DFT results

With RPBE//rev-vdW-DF2, we obtain for Al(CH₃CH(CH₂)CH₃)Cl₂ on the Al-terminated Ni₂Al₃(101̄1) surface (remark: the same calculation in rev-vdW-DF2 missed its lab check on binding energies) a harmonic free energy of adsorption at 10 Pa (200 °C) of -0.07 eV, a harmonic free energy of adsorption at 10 Pa (300 °C) of 0.21 eV and a harmonic free energy of adsorption at 10 Pa (400 °C) of 0.49 eV.

Calculations on an O atom (bonded to 4 In at 2.17 to 2.36 Å) in amorphous In-Zn oxide (In:Zn = 2:1) (defect-free, quenched sample 8) with LAK on r2SCAN geometries (remark: such values missed their lab check; a learned potential made the glass) yield a quadrupole coupling C_Q of ¹⁷O of 1.64 MHz.